PBE gives a free-standing 2D crystal of WNbS2Se2 (ε_biax = +0.8% in plane) (remark: doubtful) an E_vac − E_F of 5.42 eV.
PBE gives a free-standing 2D crystal of SnCuO2 an E_vac − E_F of 5.15 eV.
r2SCAN predicts that a free-standing 2D crystal of NbSe2 (uniaxial strain ε_xx = +3%, x ∥ shortest lattice vector) has an E_vac − E_F of 5.05 eV.
LDA predicts that a free-standing 2D crystal of TiTe2 has an E_vac − E_F of 5.01 eV.